TiW4C5 in R-3m, no. 166, (10-17)-oriented surface / r²SCAN / surface energy σ: 3.51 J m⁻²
In6AsP5 in C222, (101) surface / r2SCAN+rVV10 / surface energy σ: 0.82 J m⁻²
cubic BaZrO3, (100)-oriented surface / r²SCAN / surface energy σ: 1.18 J m⁻²
LiCa3Zn(PO4)3 in Cc, (010) surface / r²SCAN (remark: perhaps lowered by a distortion) / surface energy σ: 0.84 J m⁻²
Ca2VWO6 in P21/c, no. 14, (001)-oriented surface / r2SCAN+U / surface energy σ: 1.42 J m⁻²
K2HgCd2Te4 in Ibam, (001) surface / r²SCAN (remark: may be polar) / surface energy σ: 0.55 J m⁻²
Sc4Ir7As6 in Im-3m, no. 229, (111)-oriented surface / r²SCAN / surface energy σ: 1.10 J m⁻²
antifluorite Li2S, (110)-oriented surface / r²SCAN / surface energy σ: 0.53 J m⁻²
Ga3BN4 in Cm, (10-1) surface / r²SCAN / surface energy σ: 1.63 J m⁻²
Ag4GaTa3O12 in R-3, (01-12) surface / r²SCAN / surface energy σ: 1.00 J m⁻²
Ac2Mo3O12 in C2/c, no. 15, (110)-oriented surface / r²SCAN (remark: perhaps lowered by a distortion) / surface energy σ: 0.46 J m⁻²
BiIn2O3F3 in P21/c, no. 14, (001)-oriented surface / r2SCAN+rVV10 / surface energy σ: 0.84 J m⁻²